Computed values

We ran hybrid DFT (HSE06) on a hydrogen–lanthanum defect pair (H(i)–La(Zr)) in m-ZrO2 (charge -1, spin 1/2, about C1 symmetry, nucleus: Zr with 7 O at 2.09 to 2.27 Å, 3.32 Å from the atom with the most spin) (remark: not checked against measurements; this charge is never the stable one; the sign means little, as η is near 1) and found that its ⁹¹Zr quadrupole coupling constant C_Q is -18.6 MHz and its η_EFG is 0.92.